Within r2SCAN+rVV10, a shorted capacitor of polar (Pca21) HfO2 (001) between Si-ended MoSi2(001) electrodes (8 cation planes thick, tetragonal MoSi2 strained to fit the film, abrupt single-domain model, polarization counted from cubic fluorite, polarized from bottom to top, with one O moved from the film's outermost layer into the electrode at the top interface, one per 52 Å², neutral cell, planes counted from the interface that the polarization points away from) (remark: not checked against measurements) is found to have a defect-induced band shift in cation layer 7 with respect to the Fermi level of -0.65 eV and a defect-induced band shift in cation layer 8 with respect to the Fermi level of -0.34 eV.